| Crystal | Symmetry | Case | Functional | Remark | Result |
|---|---|---|---|---|---|
| cubic boron nitride | - | Sr-for-B substitution (Sr_B) | r²SCAN with HSE06 band edges + a polaron self-interaction correction | not converged with the cell's size; such peaks were too low in GaN; this method missed its lab check on levels | luminescence peak if a centre of charge 0 captures an electron radiatively 2.82 eV |
| Mg3CdTe4 | P-43m | Zr-for-Cd substitution (Zr_Cd), chemically ordered alloy | r²SCAN+rVV10 with HSE06 band edges | such peaks were too low in GaN | luminescence peak if a centre of charge +2 captures an electron radiatively 1.38 eV |
| orthorhombic perovskite lead(II) zirconate | Pbam | Se-for-O substitution (Se_O), 4f site with 2 Zr neighbours at a mean 2.05 Å | r²SCAN with HSE06 band edges | an unsure finite-size correction; a lower state may be missing; such peaks were too low in GaN | luminescence peak if a centre of charge +6 captures an electron radiatively 1.63 eV |
| wurtzite zinc monoxide | - | B-for-O substitution (B_O) | r²SCAN with HSE06 band edges | an unsure finite-size correction; such peaks were too low in GaN | luminescence peak if a centre of charge +5 captures an electron radiatively 0.90 eV |